Simulation summary

Formula; Space group; Case; Method; Remark; Result
decomposition of the NO adsorbate to N and O adatoms on silicon-terminated Mo3Si(110); -; -; rev-vdW-DF2; the saddle has no imaginary mode on a rigid slab; "transition-state N–O bond length for the bond being broken 1.46 angstrom; Q_ads^TS (Bader, net) -1.63 e; zero-point vibrational energy correction to the forward reaction barrier -0.06 eV"
hydroxylated monoclinic HfO2(-111), with 2.3 terminal OH and 2.3 bridging OH per nm²; -; "C atom (in C7H9Ru; bonded to H, 2 C and Ru; one of 4 alike) of the adsorbed product of the step O-H* + Ru(EtCp)2 → O-Ru(EtCp)* + EtCpH, coverage 0.76 per nm²"; HSE06 ΔSCF on r²SCAN+rVV10 geometries; "not checked against measurements; the product may have lower forms"; core-level C 1s binding-energy shift (relative to C bonded to H, 2 C and Ru in gaseous Ru(EtCp)2, 1.43, 1.43 and 2.18 Å from its heavy neighbours) 0.05 eV
one hafnium adatom on unsupported graphene with a 555–777 reconstructed divacancy; -; -; RPBE on r²SCAN+rVV10 geometries; "not checked against measurements; assumes that the spin changes freely"; penetration barrier through the sheet from the landing site 3.46 eV
Ni-Al compound NiAl; Pm-3m, cubic; under (110)[1-11] shear, all other stress components relaxed; RPBE; -; "Cauchy shear stress at 1.4% shear strain 0.61 GPa; Cauchy shear stress at 3.5% shear strain 1.48 GPa; Cauchy shear stress at 7% shear strain 2.78 GPa; Cauchy shear stress at 10.5% shear strain 3.89 GPa; Cauchy shear stress at 14% shear strain 4.86 GPa; Cauchy shear stress at 17.5% shear strain 5.66 GPa"
amorphous SiO2 capped with amorphous Y2O3; -; "Y atom (bonded to 7 O at 2.29 to 2.55 Å; 3.2 Å into the amorphous Y2O3 from the interface) in a stack"; r²SCAN ΔSCF on HSE06 geometries; "atoms' shifts narrowly missed their lab check; one small model of the interface"; Y 3d XPS peak shift towards higher binding energy from the average position inside the amorphous Y2O3 0.71 eV
Ru; P63/mmc, hexagonal; uniaxial tension along [2-1-10] superimposed on a constant hydrostatic tensile stress of 2 GPa, other stress components relaxed, stress and strain relative to the hydrostatic state; DFT (r2SCAN); -; "min. Ru-Ru distance at max. stress (neighbors defined at zero strain) 2.6 angstrom; max. Ru-Ru interatomic distance at max. stress (zero-strain neighbor list) 3.05 angstrom"
bare Si0.5Ge0.5(100) slab with surface dimers buckled in a p(2 × 2) pattern; -; "C atom (in C2H6Al; bonded to 3 H and Al) of reacted AlMe3 (split into C2H6Al (on Ge and Si) and CH3 (on Si)), coverage 0.82 × 10¹⁴ cm⁻²"; r²SCAN on r²SCAN+rVV10 geometries; "one random arrangement of the alloy; other products may be lower"; "net Bader charge of the carbon atom in the ground state -0.81 e; Bader charge on C in the core-hole state, including the charge of the hole -1.44 e; change in adsorbate Bader electron population from the ground state to the core-hole state (overestimates electron transfer) 0.35"
the gas-phase ion-pair formation e⁻ + W(NtBu)2(NMe2) → W(NtBu)(NMe2)⁻ + NtBu⁺ (rearranged) + e⁻; -; -; ωB97M-V//ωB97X-D3(BJ); "not checked against measurements; a ground state's spin is unsure"; thermodynamic threshold (T = 0 K) 10.57 eV
gaseous SnH2(OMe2)⁺; -; doublet, cation of: (dimethyl ether)dihydridotin; ωB97X-D3(BJ); -; vibrational zero-point energy 2.590 eV
In2O3 (Ia-3) with Hf on 6.25% of the In sites (1.9×10²¹ cm⁻³); -; periodic array of neutral dopants, site beside 6 O, at the undoped r2SCAN lattice, site symmetry 2, no spin-orbit coupling; LAK on r²SCAN geometries; "not checked against measurements; another form is close in energy, and other methods may prefer it"; EF − EC 1.561 eV
gas-phase ion-pair formation e⁻ + TiCpMe → TiMe⁺ + Cp⁻ + e⁻; -; -; ωB97M-V//ωB97X-D3(BJ); "not checked against measurements; unsure, as CCSD(T) disagrees"; thermodynamic threshold (T = 0 K) 8.81 eV
polar orthorhombic (Pca21) HfO2 with La on 6.25% of the cation sites and W on 3.12% of the cation sites; -; stress-free, one quasi-random Hf29La2WO64 cell, uniform polarization reversal through the tetragonal structure; DFT-PBEsol; "the same calculation in r2SCAN+rVV10 missed its lab check; real films switch at far lower fields"; "homogeneous-switching coercive field from the path's steepest slope, forward 11.8 MV/cm; intrinsic switching field from the maximum slope of the energy path, backward 13.4 MV/cm"